Simulation summary

formula; symmetry; system; theory; result
4H-BaSrMn2O6(10-10) surface; -; top layer a half layer of Ba2O2, then 2 O; r²SCAN+U; "displacement of surface barium atoms away from the middle of the slab -0.14 angstrom; displacement of surface oxygen atoms away from the middle of the slab -0.24 angstrom"
hexagonal EuAg5(10-11) surface; P6/mmm, No. 191; top layer EuAg2, then Ag and, on the other side, top layer Ag, then Ag and Ag; r2SCAN; "avg. surface energy γ_s 0.92 J/m²; average of the principal surface stresses (mean of both faces, tension positive) 0.7 N/m"
scheelite LuNbO4; I41/a; (101) surface, ending in O over Lu, from the bulk band edges; HSE06; ionization potential (IP) 6.70 eV
lecontite (NH4NaSO4·2H2O); -; (0 0 1) surface plane, top layer Na, then O; r²SCAN+rVV10; displacement of surface sodium atoms away from the middle of the slab -0.37 angstrom